DFT results

| compound | theory | isotropic shear modulus [GPa] | isotropic Young's modulus [GPa] | isotropic Poisson's ratio | elastic constant C11 [GPa] | elastic constant C12 [GPa] | elastic constant C13 [GPa] | experimental value |
|---|---|---|---|---|---|---|---|---|
| BGO (bismuth germanate) | rVV10 | 41.0 | 99.6 | 0.214 | 118 | 28.1 | 28.1 | C11 = 115.8 GPa (single crystal, 298 K), C12 = 27 GPa (single crystal, 298 K) |
| orthorhombic perovskite scandium aluminate | optB86b-vdW | 124 | 312 | 0.260 | 438 | 151 | 135 | shear modulus = 140 GPa (perovskite, isotropic aggregate value) |